First-principles data

At the DFT-r2SCAN level, Ca3Ni7B2 in R-3m shows a lightness in the CIE L*a*b* color space of 79, a color coordinate a* of 0.00, a CIE b* of 7 and a CIELAB chroma C* of 7.
At the DFT-r2SCAN level, trihydrogen hexacyanocobaltate in P-31m shows a hole effective mass in the ab plane of 10 m_e and an effective mass of holes in the c direction of 2.9 m_e.
At the DFT-r2SCAN level, UTcC2 in Pnma shows a number of electrons in occupied 6d states per U atom of 2.7, a number of electrons in occupied 5f states per U atom of 2.8, a normalized first moment of the occupied U 5f projected density of states about EF of -1.34 eV, a number of electrons in occupied 4d states per Tc atom of 5.7, a normalized first moment of the occupied Tc 4d projected density of states about EF of -3.69 eV and a number of electrons in occupied 2p states per C atom of 2.9.
At the DFT-r2SCAN level, La5Cu2Sn in I4/mcm shows an E_f of -0.34 eV/atom.
According to DFT-r2SCAN, Ni2S in C2/c has an optical dielectric constant (real part, 633 nm) of 0.41 and an imaginary part of the relative permittivity at 633 nm of 21.
According to DFT-r2SCAN, HfZrCu6 in Pmm2 has a ρλ along the worst axis of 17.1 ×10⁻¹⁶ Ω m².
According to DFT-r2SCAN, La2Pt3AlSi4 in P-4m2 has a density of states at the Fermi energy of 0.34 per eV per atom.
According to r2SCAN+rVV10, Rb3Mg2I2Br5 in I4/mmm has a CBM effective mass of 0.47 m_e.
According to DFT-HSE06, K3Zn(NO3)Cl4 in Pnma has a theoretical bandgap of 5.49 eV.
According to r2SCAN+rVV10, TiTeSe in P3m1 (remark: metallic, and in good metals electrons carry most of the heat) has a Pugh ratio (K/G) of 1.51, a speed of sound (longitudinal) of 3.29 km s⁻¹, a transverse acoustic velocity of 1.95 km s⁻¹, a mean acoustic wave velocity of 2.16 km s⁻¹, a Debye temperature θD of 221 K and a minimum phonon thermal conductivity of 0.47 W/(m K).
According to DFT-r2SCAN, ScMg2Au8 in C2/m has a density of states at the Fermi energy of 0.29 per eV per atom.
According to DFT-r2SCAN, Ca3Ni4Si2 in C2/m has a main component Vzz of the EFG tensor at Si of 4.89 ×10²¹ V/m² and an electric field gradient asymmetry η at the silicon nucleus of 0.24.
At the DFT-r2SCAN level, Mg2Cu6P5 in I4/mmm shows an ε″ (interband, 3 eV) of 15 and an ε″ (interband, 5 eV) of 9.5.
According to DFT-r2SCAN, FePt6Cu2 in P42/mnm has a density of states at the Fermi energy including spin-orbit interaction of 0.55 per eV per atom and an E_coh (SOC) of 5.01 eV/atom.
At the r2SCAN shifted to the HSE06 gap level, Ba2AlH7 in C2/c shows a direct optical absorption onset E_onset at 1 μm⁻¹ of 4.18 eV, a theoretical blueshift of the absorption onset from the bandgap of 0.18 eV, a direct optical absorption onset E_onset at 10 μm⁻¹ of 4.40 eV, an α_direct at λ = 589 nm of 0.00 per μm and an ideal solar cell efficiency for a 0.5 μm thick absorber with direct absorption only of 0.0 %.
At the DFT-r2SCAN level, Ti5TaRh4 in P4/mmm shows a ρλ along the worst axis of 42.4 ×10⁻¹⁶ Ω m².